Computed values

amorphous WO3 with 4.1 OH per nm² (a model of tungsten's native oxide), carrying the product of O-H* + MoO2Cl2 → O-MoO2Cl* + HCl, reaction MoO2Cl* + H2 → MoHO2* + HCl, 1.46 nm² supercell, gas pressure 10 Pa; transition-state theory on rev-vdW-DF2//r2SCAN+rVV10 (remark: not checked against measurements; a lower path may exist; one patch of a glass that a learned potential made; the precursor's own reaction is doubtful); lg(r_net / s⁻¹) per site, competing pathways excluded, T = 150 °C: -13.1; lg(r_net / s⁻¹) per site, competing pathways excluded, T = 250 °C: -10.1; lg(r_net / s⁻¹) per site, competing pathways excluded, T = 350 °C: -8.1; lg(r_net / s⁻¹) per site, competing pathways excluded, T = 450 °C: -6.6
parallel bilayer of H-MoTe2 midway between AbA BcB and AbA CaC stacking, under 1 GPa of vertical compressive stress, atomic planes lettered upward, capitals mark anions; rev-vdW-DF2 (remark: not checked against measurements; sensitive to the choice of valence shells); enthalpy relative to AbA BcB stacking: 32.36 meV per unit cell; interlayer distance between facing atomic planes: 3.442 Å
InGaZnO4 quenched into the amorphous state at 3 K ps⁻¹, Ga atom (bonded to 4 O; 3.51 Å from the defect) at interstitial H (charge -1; as a hydroxyl; nearest metals Ga at 2.4 Å, In at 2.5 Å, Zn at 2.6 Å, In at 2.6 Å and Ga at 3.5 Å); LAK on r2SCAN geometries (remark: such values missed their lab check; a learned potential made the glass; metals trap two of the electrons, and in HSE06 such forms are almost never as stable as charge +1; includes a lasting rearrangement of the glass); gallium-71 quadrupolar coupling C_Q: -15.6 MHz
a single Co adatom on monolayer 1T-SnS2, including any reaction with the surface; r2SCAN+rVV10 (remark: this method missed its lab check; it reacts with the surface, and a lower structure may well be missing); adsorption energy relative to the isolated gas-phase atom (positive = exothermic): 3.97 eV
elementary step SiF2(CH3)2* + * → SiF(CH3)2* + F* on W(110); harmonic transition-state theory on RPBE//rev-vdW-DF2 (remark: DFT didn't follow the whole path); log10 of the reverse rate constant in s⁻¹ at 300 °C, per site at unit coverages: 7.1; log10 γ at 300 °C, γ = reaction probability per gas-surface collision: -11.4
the gas-phase ion-pair formation e⁻ + SnCl2(OMe2) → SnCl2⁻ + Me2O⁺ + e⁻; r2SCAN-D4//ωB97X-D3(BJ) (remark: not checked against measurements); reaction threshold energy from thermochemistry at 0 K: 8.55 eV
clean Si(001)-(2×1) with one subsurface Ge atom just below the reaction site, reaction Si2H6(g) → Si2H5* + H* (dissociative adsorption) at the two atoms of one dimer (bare Si and bare Si), periodic surface cell, 2.36 nm²; r2SCAN+rVV10 (remark: not checked against measurements); ΔE_ads before reaction (negative if bound): -0.64 eV; overall reaction energy, from the separated reactants to the product: -2.57 eV
strontium- and silicon-codoped wurtzite GaN, with 4.17% and 4.17% of cation sites occupied, respectively, single-domain, fully relaxed Ga44Sr2Si2N48 supercell, one special quasi-random structure; HSE06 (remark: not checked against measurements); elastic stiffness C11: 339 GPa; elastic stiffness C12: 128 GPa; elastic stiffness C13: 100 GPa; elastic stiffness C33: 371 GPa; elastic stiffness C44: 92 GPa